First-principles data

r2SCAN predicts that N_O in a-In2O3 (remark: a learned potential made the glass; not checked against measurements, and a related check on crystals missed; a single hole may be bound too weakly) has a standard deviation over sites of the effective correlation energy U of 0.59 eV. HSE06 predicts that N_O in a-Ga2O3 (remark: a learned potential made the glass; not checked against measurements, and a related check on crystals missed; a single hole may be bound too weakly) has a standard deviation over sites of the effective correlation energy U of 0.60 eV.